formula	symmetry	system	method	length of lattice vector a [angstrom]	c [angstrom]	ρ_calc [g/cm³]	average distance from each atom to its closest neighbor [angstrom]	smallest first-neighbour distance of titanium [angstrom]	maximum first-shell Ti–neighbour separation r_max [angstrom]
trigonal Co8W2NbTi	P3m1, no. 156	+2.25% biaxial strain in the (11-20) plane	DFT (PBEsol)	4.705	7.728	11.20	2.428	2.699	2.918